First-principles data

AgMg2GaSe4 in I-42m, temperature: 300, mass of: Ag, mass: 63.5 by Boltzmann equation in r2SCAN, with Ag's mass set to 63.5 → mean lattice thermal conductivity at 300 K by the Boltzmann equation in r2SCAN, with one element's mass changed 3.19 W/(m K), lattice thermal conductivity in its best direction at 300 K by the Boltzmann equation in r2SCAN, with one element's mass changed 3.21 W/(m K), lattice thermal conductivity in its worst direction at 300 K by the Boltzmann equation in r2SCAN, with one element's mass changed 3.18 W/(m K), ratio of the best direction's lattice thermal conductivity to the worst's at 300 K by the Boltzmann equation in r2SCAN, with one element's mass changed 1.01, mean lattice thermal conductivity with one isotope of each element at 300 K by the Boltzmann equation in r2SCAN, with one element's mass changed 3.25 W/(m K), mean width of the phonons, as a share of their frequency, at 300 K by the Boltzmann equation in r2SCAN, with one element's mass changed 1.72 %
Li2Cr2TiO6 in C2/m, temperature: 300 by Boltzmann equation in PET-OMat, on a structure that the potential relaxed and DFT didn't → mean lattice thermal conductivity at 300 K by the Boltzmann equation in a learned potential 5.47 W/(m K), lattice thermal conductivity in its best direction at 300 K by the Boltzmann equation in a learned potential 8.20 W/(m K), lattice thermal conductivity in its worst direction at 300 K by the Boltzmann equation in a learned potential 1.63 W/(m K), ratio of the best direction's lattice thermal conductivity to the worst's at 300 K by the Boltzmann equation in a learned potential 5.03, mean lattice thermal conductivity with one isotope of each element at 300 K by the Boltzmann equation in a learned potential 5.49 W/(m K), mean width of the phonons, as a share of their frequency, at 300 K by the Boltzmann equation in a learned potential 7.17 %
NaCaBO3 in Pc by r²SCAN → shear modulus 38 GPa, Young's modulus 98 GPa
Sc7In3 in Immm, wavelength: 633, thickness: 10 by PBEsol, for the best-conducting or the mean polarisation (remark: above a zero of ε1 at 0.66 eV that is too damped to count) → energy of the lowest plasmon for the best-conducting or the mean polarisation 12.73 eV
CuMg2V2O8 in P21/c by derived from Berry phases for the Born charges (r2SCAN+U) → largest principal Born charge of V 4.20 e
FeNi15Zn4 in P4/mmm by r²SCAN → density 9.06 g/cm³, energy above competing phases 16 meV/atom, cohesive energy 4.13 eV/atom, states at Fermi level 0.62 per eV per atom
ZrB in R-3m by PBEsol with the coupling to phonons → Sommerfeld coefficient γ 1.82 mJ/(mol K²)
BaCu4S4 in I4/m by r2SCAN+rVV10 → shear modulus 27 GPa, Young's modulus 73 GPa